Relaxed structures from a DFT study of interstitial C near the interface of SiO2 on the polar faces of 4H-SiC (model 3)

They can include metastable forms and reference structures, such as a clean host or a free molecule. Learned potentials proposed many of the starting structures, and made any amorphous part.

A periodic cell (C92H8O62Si119), relaxed in r2SCAN:
281
Lattice="11.0972 0 0 -0.4268 11.089 0 -0.2774 0.1456 26.3739" pbc="T T T"
C 4.108 4.489 0.605
C 3.252 7.494 0.586
C 8.026 0.795 0.664
C 5.026 1.525 0.696
C 1.941 2.146 0.693
C 10.112 3.018 0.707
C 7.123 3.773 0.666
C 1.151 5.232 0.702
C 0.292 8.296 0.715
C 5.505 9.65 0.674
C -0.007 0.05 0.823
C 9.286 5.986 0.764
C 6.298 6.712 0.757
C 8.511 8.976 0.835
C 2.437 10.413 0.845
Si 3.688 2.732 1.216
Si 9.761 1.275 1.281
Si 6.73 2.033 1.301
Si 0.724 3.484 1.278
Si 8.841 4.252 1.301
Si 5.833 4.981 1.298
Si 2.857 5.738 1.256
Si -0.103 6.482 1.292
Si 8.015 7.206 1.347
Si 5.004 7.948 1.3
Si 4.201 10.893 1.3
Si 2.053 8.69 1.406
Si 7.17 10.195 1.366
Si 10.186 9.503 1.516
Si 1.607 0.565 1.588
C 9.712 1.288 3.208
C 6.719 2.028 3.194
C 3.711 2.76 3.155
C 0.741 3.501 3.192
C 8.845 4.247 3.198
C 5.846 4.983 3.188
C 2.872 5.733 3.168
C -0.104 6.485 3.199
C 8.004 7.219 3.23
C 4.998 7.946 3.196
C 7.156 10.169 3.24
C 4.166 10.893 3.208
C 2.023 8.668 3.269
C 10.151 9.431 3.349
C 1.609 0.538 3.395
Si 8.429 2.521 3.834
Si 5.422 3.257 3.811
Si 2.447 3.999 3.81
Si 10.562 4.746 3.822
Si 7.564 5.477 3.831
Si 4.572 6.217 3.826
Si 6.713 8.438 3.849
Si 6.294 0.307 3.852
Si 3.33 1.051 3.881
Si 0.306 1.796 3.889
Si 1.598 6.942 3.862
Si 9.711 7.693 3.886
Si 3.739 9.175 3.865
Si 8.857 10.671 3.896
Si 0.756 9.9 3.959
C 6.292 0.3 5.744
C 8.425 2.521 5.734
C 5.431 3.259 5.714
C 2.451 4.003 5.72
C 10.564 4.747 5.73
C 7.565 5.479 5.729
C 4.575 6.22 5.724
C 6.711 8.432 5.743
C 3.319 1.049 5.77
C 0.311 1.792 5.776
C 1.597 6.953 5.756
C 9.709 7.692 5.773
C 3.728 9.176 5.757
C 0.752 9.906 5.827
C 8.853 10.656 5.78
Si 8.856 4.25 6.349
Si 5.854 4.986 6.346
Si 1.601 0.56 6.406
Si 9.703 1.295 6.385
Si 6.713 2.029 6.35
Si 3.73 2.777 6.364
Si 0.747 3.519 6.374
Si 2.875 5.722 6.37
Si -0.106 6.465 6.387
Si 7.995 7.201 6.37
Si 5.003 7.938 6.372
Si 2.03 8.671 6.412
Si 10.131 9.418 6.416
Si 7.143 10.154 6.379
Si 4.161 10.9 6.384
C 6.71 2.023 8.233
C 3.722 2.776 8.248
C 8.863 4.253 8.234
C 5.852 4.989 8.234
C 1.593 0.559 8.299
C 9.706 1.286 8.261
C 0.75 3.518 8.268
C 2.872 5.727 8.263
C -0.101 6.476 8.278
C 8.002 7.205 8.254
C 4.999 7.936 8.261
C 2.024 8.676 8.3
C 10.133 9.422 8.306
C 7.144 10.143 8.264
C 4.151 10.895 8.266
Si 7.146 3.757 8.835
Si 10.977 0.061 8.933
Si 7.997 0.786 8.866
Si 4.992 1.541 8.873
Si 2.029 2.288 8.918
Si 10.136 3.009 8.876
Si 4.142 4.492 8.888
Si 1.17 5.241 8.913
Si 9.288 5.982 8.883
Si 6.296 6.715 8.871
Si 3.295 7.44 8.924
Si 0.317 8.198 8.948
Si 8.431 8.918 8.925
Si 5.432 9.66 8.889
Si 2.445 10.405 8.919
C 7.989 0.773 10.738
C 7.149 3.759 10.7
C 10.969 0.068 10.845
C 4.981 1.539 10.757
C 2.031 2.293 10.828
C 10.135 2.997 10.756
C 4.133 4.493 10.782
C 1.163 5.245 10.814
C 9.304 5.987 10.77
C 6.304 6.718 10.75
C 3.285 7.436 10.835
C 8.441 8.908 10.839
C 5.428 9.653 10.773
C 2.44 10.41 10.813
C 0.322 8.213 10.869
Si 6.708 2.026 11.288
Si 8.866 4.25 11.315
Si 5.861 4.989 11.312
Si 1.592 0.564 11.443
Si 9.653 1.297 11.431
Si 0.726 3.52 11.416
Si 8.009 7.162 11.443
Si 5.009 7.922 11.397
Si 7.14 10.142 11.393
Si 4.156 10.895 11.394
Si 3.747 2.783 11.47
Si 2.859 5.706 11.479
Si -0.1 6.482 11.468
Si 2.036 8.701 11.496
Si 10.135 9.441 11.521
C 6.702 2.005 13.098
C 8.891 4.261 13.137
C 5.843 4.994 13.129
C 1.592 0.596 13.327
C 0.695 3.526 13.297
C 5.014 7.889 13.271
C 7.125 10.117 13.268
C 4.174 10.89 13.277
C 9.599 1.307 13.358
C 2.852 5.684 13.44
C -0.077 6.494 13.389
C 8.013 7.118 13.371
C 2.066 8.73 13.431
C 3.778 2.789 13.452
C 10.139 9.468 13.486
Si 6.306 0.34 13.775
Si 0.225 1.803 13.849
Si 3.346 1.032 13.923
Si 8.27 2.661 13.866
Si 5.634 3.308 13.897
Si 10.499 4.766 13.892
Si 7.522 5.273 13.889
Si 4.619 6.146 13.869
Si 6.725 8.36 13.853
Si 2.375 3.922 14.047
Si 1.637 7.004 14.038
Si 9.701 7.691 14.024
Si 3.839 9.169 13.968
Si 8.762 10.67 14.007
Si 0.792 10.001 14.074
C 7.149 3.736 15.116
O 6.418 0.557 15.391
O 3.409 0.851 15.546
O 0.078 1.873 15.462
O 10.193 4.828 15.522
O 4.84 5.945 15.481
H 9.688 7.656 15.507
O 6.685 8.26 15.479
O 4.205 9.152 15.602
O 8.435 10.69 15.641
O 2.038 3.644 15.682
O 1.762 7.206 15.675
O 0.999 10.25 15.72
H 7.155 3.729 16.202
Si 1.003 2.653 16.529
Si 5.526 8.752 16.502
Si 7.082 11.111 16.457
Si 2.387 0.172 16.6
Si 10.496 4.885 17.107
Si 4.689 6.05 17.078
Si 1.849 6.76 17.228
O 1.693 1.452 17.345
O 6.277 9.958 17.288
O 7.869 1.22 17.458
O -0.006 3.436 17.522
O 0.566 5.886 17.499
O 3.154 5.864 17.488
O 5.181 7.539 17.513
O 5.491 4.868 17.809
O 2.712 10.531 17.814
O 9.305 5.49 18.029
O 1.825 7.858 18.414
Si 7.569 1.675 18.958
O 7.01 3.188 19.022
Si 5.7 4.113 19.221
Si 9.624 6.264 19.448
O 10.508 7.642 19.433
Si 2.572 10.532 19.428
O 4.442 3.187 19.649
O 6.501 0.684 19.686
Si 0.911 8.213 19.718
O 8.97 1.614 19.765
O 1.152 9.824 19.844
O 3.827 9.622 19.921
O 8.178 6.671 20.02
O 3.051 0.94 20.058
O 5.964 5.234 20.354
O 10.421 5.164 20.351
O 5.895 7.895 20.474
Si 3.825 2.178 20.772
Si 6.765 6.57 20.783
Si 4.784 8.936 21.028
O 1.377 7.603 21.159
Si 6.26 0.604 21.302
Si 9.031 1.688 21.372
O 5.005 1.541 21.681
O 2.888 3.027 21.77
O 9.404 3.179 21.822
Si 10.34 4.487 21.816
O 5.576 10.16 21.757
O 10.098 0.641 21.956
O 7.582 1.247 21.977
O 3.842 8.093 22.024
O 2.802 5.668 22.095
Si 2.493 7.249 22.278
O 7.083 6.431 22.37
O 0.673 4.154 22.46
Si 2.275 4.235 22.64
O 9.605 5.555 22.759
O 8.8 9.631 23.274
Si 8.23 6.013 23.42
Si 9.538 11.077 23.42
O 2.046 7.584 23.838
O -0.078 11.115 24.027
O 2.675 4.179 24.226
O 8.686 7.277 24.301
Si 8.103 8.749 24.431
O 9.031 0.805 24.454
O 7.715 4.946 24.489
O 6.499 8.646 24.546
O 5.249 4.086 24.609
O 7.179 2.447 24.654
O 4.011 9.074 24.657
O 5.954 11.122 24.667
O 4.08 6.384 24.771
H 0.208 8.367 24.918
Si 3.185 7.725 25.041
Si 3.899 4.8 25.114
Si 7.604 1 25.18
Si 6.741 3.878 25.188
Si 5.402 9.684 25.191
Si 0.329 11.048 25.601
O 1.382 1.693 25.753
C 0.067 9.029 25.778
O 8.591 9.403 25.828
O 1.928 10.444 25.778
H 4.747 1.633 25.972
H 9.857 3.153 25.982
H 0.853 5.364 25.975
H 9.003 6.143 26.049
H 6.045 6.859 26.036

A periodic cell (C92H8O62Si119), relaxed in r2SCAN:
281
Lattice="11.0972 0 0 -0.4268 11.089 0 -0.2774 0.1456 26.3739" pbc="T T T"
C 3.291 7.483 0.524
C 8.471 8.88 0.54
C 8.047 0.788 0.645
C 4.124 4.494 0.589
C 5.036 1.533 0.697
C 2.006 2.223 0.715
C 10.139 2.986 0.734
C 7.136 3.755 0.673
C 1.16 5.212 0.718
C 6.298 6.688 0.748
C 5.495 9.664 0.654
C 2.447 10.461 0.699
C 9.302 5.933 0.8
C 0.324 8.132 0.77
C 10.583 11.061 0.926
Si 2.873 5.743 1.229
Si 6.745 2.02 1.292
Si 3.745 2.768 1.26
Si 0.737 3.499 1.314
Si 8.848 4.223 1.323
Si 5.847 4.971 1.297
Si 8.014 7.181 1.292
Si 5.016 7.943 1.265
Si 2.031 8.673 1.251
Si 7.207 10.132 1.254
Si 4.206 10.895 1.277
Si 9.706 1.288 1.35
Si -0.102 6.424 1.367
Si 10.103 9.304 1.366
Si 1.631 0.549 1.504
C 2.889 5.731 3.146
C 9.723 1.268 3.227
C 6.737 2.01 3.184
C 3.737 2.76 3.168
C 0.757 3.486 3.205
C 8.859 4.218 3.213
C 5.86 4.966 3.184
C -0.093 6.44 3.242
C 8.014 7.194 3.194
C 5.009 7.936 3.166
C 2.045 8.682 3.168
C 10.137 9.371 3.244
C 7.184 10.137 3.163
C 4.177 10.886 3.179
C 1.623 0.538 3.317
Si 6.32 0.279 3.807
Si 8.435 2.503 3.848
Si 5.448 3.245 3.816
Si 2.466 4.002 3.81
Si 10.572 4.719 3.85
Si 7.577 5.463 3.819
Si 4.588 6.211 3.807
Si 1.616 6.951 3.825
Si 6.729 8.418 3.81
Si 3.743 9.165 3.821
Si 3.347 1.038 3.855
Si 0.326 1.781 3.878
Si 9.714 7.66 3.871
Si 0.755 9.874 3.864
Si 8.87 10.623 3.851
C 6.313 0.28 5.709
C 3.33 1.035 5.742
C 8.441 2.503 5.734
C 5.451 3.245 5.711
C 2.468 3.997 5.713
C 10.58 4.726 5.741
C 7.583 5.466 5.718
C 4.592 6.209 5.707
C 1.618 6.952 5.726
C 6.726 8.419 5.712
C 3.74 9.165 5.721
C 8.871 10.632 5.741
C 0.333 1.775 5.757
C 9.72 7.676 5.756
C 0.758 9.893 5.757
Si 6.729 2.008 6.34
Si 8.869 4.236 6.349
Si 5.871 4.976 6.336
Si 5.018 7.93 6.347
Si 1.615 0.539 6.377
Si 9.721 1.271 6.365
Si 3.746 2.765 6.35
Si 0.766 3.503 6.37
Si 2.892 5.72 6.353
Si -0.087 6.455 6.37
Si 8.008 7.19 6.354
Si 2.042 8.667 6.376
Si 10.148 9.402 6.386
Si 7.161 10.135 6.353
Si 4.178 10.883 6.354
C 9.725 1.271 8.242
C 6.727 2.009 8.22
C 3.739 2.765 8.233
C 8.878 4.243 8.229
C 5.868 4.979 8.222
C 2.888 5.72 8.247
C 8.018 7.196 8.239
C 5.016 7.928 8.239
C 7.164 10.133 8.241
C 4.171 10.884 8.241
C 1.611 0.543 8.274
C 0.769 3.505 8.258
C -0.081 6.468 8.263
C 2.039 8.671 8.272
C 10.153 9.412 8.28
Si 7.161 3.747 8.826
Si 10.997 0.049 8.916
Si 8.016 0.774 8.851
Si 5.01 1.529 8.858
Si 2.046 2.274 8.903
Si 10.153 2.996 8.864
Si 4.158 4.484 8.874
Si 1.188 5.233 8.901
Si 9.306 5.974 8.872
Si 6.312 6.707 8.858
Si 3.312 7.435 8.905
Si 0.336 8.19 8.931
Si 8.45 8.909 8.908
Si 5.452 9.651 8.871
Si 2.465 10.395 8.899
C 8.009 0.766 10.724
C 5 1.531 10.742
C 10.154 2.99 10.744
C 7.167 3.752 10.69
C 6.322 6.712 10.738
C -0.108 0.061 10.828
C 2.05 2.284 10.813
C 4.152 4.487 10.769
C 1.184 5.239 10.803
C 9.324 5.982 10.758
C 3.305 7.431 10.819
C 8.461 8.903 10.825
C 5.449 9.646 10.759
C 2.462 10.403 10.796
C 0.342 8.208 10.854
Si 6.728 2.019 11.275
Si 8.886 4.244 11.306
Si 5.88 4.983 11.303
Si 1.612 0.556 11.429
Si 9.673 1.29 11.419
Si 0.746 3.514 11.405
Si 8.029 7.158 11.432
Si 5.029 7.916 11.388
Si 7.16 10.137 11.385
Si 4.179 10.889 11.382
Si 3.766 2.777 11.457
Si 2.881 5.701 11.47
Si -0.079 6.477 11.459
Si 2.056 8.695 11.483
Si 10.154 9.436 11.51
C 6.723 2.002 13.085
C 8.914 4.259 13.129
C 5.864 4.99 13.12
C 1.613 0.591 13.312
C 9.62 1.304 13.344
C 0.716 3.523 13.286
C 5.035 7.884 13.265
C 7.146 10.117 13.263
C 4.199 10.889 13.265
C 3.799 2.785 13.437
C 2.878 5.68 13.437
C -0.054 6.491 13.381
C 8.033 7.115 13.362
C 2.088 8.726 13.419
C 10.158 9.467 13.479
Si 6.33 0.342 13.775
Si 0.247 1.799 13.836
Si 6.747 8.36 13.848
Si 3.367 1.029 13.907
Si 8.291 2.658 13.855
Si 5.655 3.303 13.885
Si 10.521 4.764 13.89
Si 7.543 5.269 13.88
Si 4.646 6.141 13.878
Si 2.396 3.917 14.038
Si 1.661 7 14.035
Si 9.723 7.688 14.016
Si 3.862 9.169 13.957
Si 8.781 10.673 14.007
Si 0.814 9.997 14.062
C 7.17 3.731 15.106
O 6.453 0.584 15.391
O 0.097 1.87 15.448
O 3.43 0.855 15.529
O 10.217 4.833 15.523
O 4.889 5.933 15.491
H 9.709 7.655 15.499
O 6.708 8.271 15.474
O 4.231 9.166 15.588
O 8.456 10.718 15.643
O 2.058 3.637 15.67
O 1.794 7.201 15.671
O 1.026 10.246 15.706
H 7.176 3.723 16.192
Si 1.021 2.648 16.518
Si 5.55 8.772 16.494
Si 7.108 11.142 16.473
Si 2.413 0.171 16.585
Si 10.527 4.885 17.112
Si 4.738 6.061 17.094
Si 1.89 6.752 17.226
O 1.713 1.445 17.33
O 6.296 9.978 17.282
O 7.892 1.226 17.51
O 0.014 3.427 17.514
O 0.614 5.868 17.495
O 3.198 5.858 17.482
O 5.198 7.566 17.506
O 2.752 10.538 17.794
O 5.562 4.931 17.882
O 9.349 5.485 18.051
O 1.864 7.854 18.408
Si 7.61 1.688 19.02
O 7.086 3.219 19.069
Si 5.788 4.162 19.29
O 10.557 7.619 19.429
Si 2.603 10.562 19.409
Si 9.63 6.27 19.474
O 6.497 0.734 19.734
O 4.518 3.237 19.697
Si 0.944 8.23 19.704
O 1.182 9.845 19.808
O 8.99 1.567 19.853
O 3.857 9.664 19.918
O 3.083 0.983 20.015
O 8.189 6.757 19.984
O 10.314 5.159 20.447
O 6.068 5.26 20.45
O 5.904 7.928 20.473
Si 3.842 2.21 20.766
Si 6.825 6.649 20.828
Si 4.809 8.98 21.03
O 1.391 7.654 21.163
Si 6.257 0.645 21.351
Si 9.062 1.578 21.472
O 4.97 1.548 21.725
O 2.865 3.058 21.733
O 5.585 10.193 21.785
O 9.565 3.04 21.933
Si 10.312 4.464 21.909
O 9.956 0.369 22.019
O 7.551 1.317 22.042
O 2.856 5.714 22.009
O 3.857 8.144 22.022
Si 2.522 7.282 22.256
O 7.203 6.63 22.409
O 0.699 4.267 22.483
Si 2.301 4.306 22.583
O 9.554 5.475 22.905
Si 8.254 6.157 23.538
O 0.693 0.555 23.589
Si 9.72 11.029 23.593
O 8.69 9.715 23.664
O 2.098 7.569 23.833
O 2.722 4.264 24.156
O 9.229 0.969 24.524
O 8.801 7.341 24.5
O 7.309 2.519 24.638
O 5.241 3.973 24.633
O 7.564 5.123 24.553
O 4.068 9.084 24.618
O 4.186 6.375 24.736
O 6.572 8.631 24.734
O 6.078 11.138 24.661
Si 8.188 8.784 24.926
Si 1.368 0.79 25.031
Si 3.272 7.707 24.995
Si 7.721 1.057 25.139
Si 3.939 4.799 25.087
Si 6.754 3.903 25.193
Si 5.449 9.711 25.183
O 10.309 10.099 25.226
O 1.652 2.295 25.595
O 2.104 10.832 25.586
H 4.762 1.67 25.972
H 9.863 3.122 26.009
H 0.815 5.36 25.994
H 6.044 6.827 26.029
C -0.436 11.092 25.95
H 9.079 6.078 26.087
H 0.005 8.214 26.052

A periodic cell (C92H8O62Si119, charge +1, net moment 1 μB), relaxed in r2SCAN:
281
Lattice="11.0972 0 0 -0.4268 11.089 0 -0.2774 0.1456 26.3739" pbc="T T T"
C 9.199 9.146 0.201
C 4.115 4.488 0.6
C 3.323 7.478 0.555
C 0.123 0.156 0.721
C 8.047 0.776 0.657
C 5.037 1.543 0.712
C 10.141 3.031 0.717
C 7.137 3.763 0.683
C 1.157 5.234 0.729
C 5.45 9.673 0.667
C 2.002 2.235 0.752
C 9.292 5.999 0.791
C 6.262 6.661 0.767
C 0.458 8.151 0.789
C 8.035 8.798 0.764
C 2.426 10.432 0.829
Si 9.787 1.287 1.273
Si 6.745 2.034 1.32
Si 3.736 2.772 1.258
Si 0.74 3.518 1.335
Si 8.855 4.25 1.32
Si 5.82 4.948 1.315
Si 2.874 5.742 1.253
Si 5.011 7.94 1.295
Si 4.175 10.916 1.296
Si -0.089 6.465 1.368
Si 7.933 7.082 1.42
Si 2.122 8.657 1.371
Si 10.524 9.547 1.397
Si 7.059 10.226 1.397
Si 1.684 0.607 1.615
C 9.738 1.285 3.187
C 6.734 2.025 3.203
C 3.729 2.768 3.176
C 0.753 3.508 3.223
C 8.859 4.241 3.212
C 5.856 4.974 3.2
C 2.889 5.737 3.166
C -0.091 6.464 3.241
C 5.014 7.947 3.191
C 10.175 9.432 3.218
C 7.156 10.172 3.245
C 4.171 10.899 3.205
C 8.003 7.192 3.264
C 2.062 8.674 3.253
C 1.625 0.556 3.401
Si 8.446 2.514 3.841
Si 5.439 3.256 3.836
Si 2.463 4.01 3.833
Si 4.585 6.218 3.835
Si 6.297 0.312 3.868
Si 3.351 1.058 3.902
Si 0.319 1.803 3.906
Si 10.57 4.74 3.863
Si 7.571 5.454 3.866
Si 1.62 6.949 3.868
Si 9.728 7.692 3.86
Si 6.718 8.431 3.862
Si 3.755 9.178 3.873
Si 0.785 9.896 3.937
Si 8.881 10.665 3.851
C 6.304 0.298 5.748
C 8.442 2.512 5.733
C 5.446 3.256 5.726
C 2.466 4.005 5.731
C 7.579 5.469 5.746
C 4.59 6.219 5.727
C 9.723 7.702 5.749
C 6.723 8.43 5.744
C 8.875 10.646 5.742
C 3.332 1.048 5.777
C 0.325 1.792 5.779
C 10.575 4.743 5.751
C 1.616 6.955 5.755
C 3.746 9.177 5.759
C 0.761 9.903 5.802
Si 1.612 0.557 6.409
Si 9.718 1.285 6.383
Si 6.729 2.025 6.362
Si 3.744 2.777 6.379
Si 0.761 3.518 6.39
Si 8.87 4.241 6.368
Si 5.866 4.984 6.362
Si 2.89 5.724 6.38
Si -0.092 6.469 6.387
Si 8.012 7.201 6.37
Si 5.016 7.937 6.381
Si 2.045 8.671 6.411
Si 10.145 9.417 6.409
Si 7.162 10.151 6.374
Si 4.175 10.897 6.396
C 6.725 2.02 8.236
C 8.876 4.247 8.242
C 5.864 4.986 8.24
C 8.018 7.203 8.248
C 1.606 0.554 8.295
C 9.719 1.278 8.255
C 3.736 2.774 8.254
C 0.764 3.514 8.273
C 2.885 5.726 8.265
C -0.089 6.477 8.273
C 5.013 7.934 8.261
C 2.037 8.677 8.294
C 10.148 9.42 8.295
C 7.162 10.141 8.255
C 4.165 10.893 8.268
Si 7.159 3.753 8.844
Si 10.991 0.057 8.935
Si 8.012 0.782 8.869
Si 5.006 1.538 8.88
Si 2.042 2.283 8.925
Si 10.15 3.002 8.881
Si 4.154 4.491 8.896
Si 1.181 5.24 8.916
Si 9.303 5.979 8.886
Si 6.311 6.713 8.874
Si 3.308 7.44 8.927
Si 0.331 8.197 8.948
Si 8.447 8.915 8.923
Si 5.449 9.658 8.889
Si 2.459 10.403 8.922
C 8.004 0.769 10.737
C 7.162 3.754 10.703
C 6.319 6.715 10.748
C -0.114 0.064 10.842
C 4.995 1.536 10.759
C 2.044 2.289 10.829
C 10.149 2.991 10.757
C 4.145 4.491 10.784
C 1.174 5.242 10.812
C 9.318 5.983 10.768
C 3.298 7.435 10.832
C 8.457 8.904 10.832
C 5.444 9.651 10.768
C 2.453 10.407 10.811
C 0.336 8.21 10.866
Si 6.723 2.021 11.292
Si 8.881 4.246 11.319
Si 5.875 4.985 11.313
Si 1.605 0.56 11.446
Si 9.667 1.292 11.435
Si 0.739 3.517 11.419
Si 8.024 7.159 11.442
Si 5.023 7.921 11.394
Si 7.155 10.137 11.39
Si 4.169 10.89 11.394
Si 3.76 2.781 11.474
Si 2.869 5.704 11.479
Si -0.087 6.479 11.471
Si 2.049 8.698 11.498
Si 10.149 9.438 11.521
C 6.715 1.998 13.1
C 8.906 4.257 13.14
C 5.857 4.99 13.127
C 1.605 0.593 13.327
C 0.708 3.523 13.298
C 5.027 7.886 13.263
C 7.139 10.111 13.26
C 4.185 10.883 13.273
C 9.613 1.302 13.359
C 3.792 2.786 13.45
C 2.862 5.682 13.432
C -0.063 6.491 13.389
C 8.028 7.113 13.367
C 2.079 8.726 13.431
C 10.154 9.464 13.482
Si 6.317 0.33 13.766
Si 6.739 8.354 13.847
Si 3.36 1.029 13.919
Si 0.239 1.8 13.852
Si 8.283 2.656 13.868
Si 5.647 3.304 13.897
Si 10.513 4.764 13.896
Si 7.536 5.269 13.889
Si 4.628 6.144 13.856
Si 2.389 3.92 14.046
Si 1.65 7.001 14.041
Si 9.714 7.687 14.024
Si 3.852 9.162 13.969
Si 8.776 10.662 14.001
Si 0.806 9.998 14.074
C 7.163 3.732 15.115
O 6.417 0.526 15.383
O 3.425 0.852 15.541
O 0.091 1.879 15.465
O 10.211 4.832 15.528
O 4.834 5.948 15.466
H 9.7 7.656 15.506
O 6.7 8.248 15.472
O 4.219 9.132 15.603
O 8.446 10.672 15.634
O 2.054 3.647 15.681
O 1.778 7.201 15.678
O 1.015 10.249 15.72
H 7.169 3.725 16.2
Si 7.087 11.084 16.44
Si 1.02 2.657 16.53
Si 5.542 8.73 16.5
Si 2.402 0.176 16.594
Si 10.517 4.891 17.113
Si 4.697 6.031 17.061
Si 1.866 6.767 17.236
O 1.71 1.453 17.343
O 6.292 9.936 17.287
O 7.859 1.214 17.421
O 0.02 3.444 17.529
O 0.575 5.904 17.513
O 3.167 5.865 17.499
O 5.213 7.509 17.511
O 5.494 4.811 17.736
O 2.739 10.541 17.807
O 9.327 5.487 18.047
O 1.846 7.865 18.426
Si 7.568 1.647 18.922
O 7.024 3.165 19.017
Si 5.707 4.091 19.162
Si 9.642 6.312 19.435
O 10.508 7.698 19.403
Si 2.583 10.548 19.416
O 4.451 3.179 19.62
O 6.504 0.663 19.667
O 8.98 1.546 19.71
Si 0.914 8.248 19.708
O 1.154 9.858 19.824
O 3.828 9.63 19.922
O 8.188 6.707 20.001
O 3.07 0.946 20.068
O 5.951 5.255 20.251
O 10.464 5.281 20.397
O 5.904 7.914 20.463
Si 6.756 6.568 20.714
Si 3.851 2.186 20.759
Si 4.783 8.939 21.019
O 1.357 7.667 21.174
Si 6.279 0.596 21.282
Si 9.037 1.729 21.301
O 5.047 1.563 21.668
O 9.316 3.259 21.654
O 2.919 3.04 21.762
Si 10.333 4.495 21.794
O 5.574 10.161 21.766
O 7.632 1.203 21.949
O 10.211 0.863 21.98
O 3.849 8.079 22.012
O 2.733 5.683 22.074
O 7.042 6.345 22.3
Si 2.477 7.271 22.272
O 0.652 4.083 22.437
Si 2.257 4.234 22.612
O 9.579 5.44 22.846
O 8.918 9.695 22.928
Si 9.582 11.14 23.337
Si 8.178 5.979 23.369
O 2.088 7.596 23.857
O 8.662 7.325 24.092
Si 8.249 8.836 24.11
O -0.073 11.186 24.067
O 2.677 4.188 24.198
O 8.964 0.618 24.439
O 5.239 3.95 24.645
O 7.591 5.092 24.561
O 4.132 9.02 24.627
O 6.723 8.966 24.563
O 6.241 0.206 24.707
O 7.395 2.537 24.651
O 4.145 6.335 24.739
Si 3.265 7.688 25.016
Si 3.914 4.757 25.096
Si 7.584 1.036 25.165
Si 6.752 3.891 25.208
Si 5.431 9.783 25.189
O 9.271 9.343 25.348
Si 0.9 0.479 25.527
O 1.448 2.038 25.699
O 1.787 10.586 25.771
H 4.752 1.673 25.988
H 9.895 3.207 25.992
H 0.824 5.367 26.004
H 6.069 6.817 26.049
H 9.003 6.17 26.073
H 0.202 8.318 26.068
